First-principles data

Task: estimate the HSE06 on r²SCAN geometries result for a Ga atom (bonded to 4 O; 3.51 Å from the defect) at an O vacancy holding two H (charge +2; as one H on metal and a hydroxyl; the missing O was bonded to 3 Ga; nearest metals Ga at 1.8 Å, Ga at 1.8 Å, Ga at 2.6 Å, Ga at 3.1 Å and Ga at 3.5 Å) in amorphous Ga2O3 (remark: such values missed their lab check; a learned potential made the glass).
Answer: nuclear quadrupole coupling constant C_Q of ⁷¹Ga 16.2 MHz

Task: estimate the r²SCAN with HSE06 band edges result for interstitial F (F_i) in corundum (aluminum oxide) (remark: a lower state may be missing).
Answer: lower end of the stable charge-state range -1 e

Q: What does optB88-vdW//rev-vdW-DF2 give for the reaction 8 Al(CH3CH(CH2)CH3)3(g) + 1/2 [Ta(CH3O)5]2(g) → Al3Ta(s) + 5 Al(CH3CH(CH2)CH3)2(CH3O)(g) + 14 CH3C(CH2)CH3(g) + 7 H2(g) (remark: this method missed its lab check, putting depositions too far uphill)?
A: The electronic energy change of the reaction, ΔE is 9.45 eV, the ΔG at 200 °C with each gas at 1 bar is -5.18 eV, the ΔG at 300 °C with each gas at 1 bar is -7.81 eV and the ΔG at 400 °C with each gas at 1 bar is -10.44 eV.

Task: estimate the r²SCAN+rVV10 result for the etch step (*Si)SiF3 + F2(g) → *SiF + SiF4(g) (F2 breaking the last Si-Si back bond; once the site has reacted with 2 F2) on Si(111) terminated with one F per outermost Si atom (surface area of 1.15 nm² per cell) (remark: not checked against measurements; a better way to the gas may need less; an adsorbed atom starts beneath the surface; other bonds change too; the product probably lies well above its usual form).
Answer: energy change on desorption of the gaseous product 0.40 eV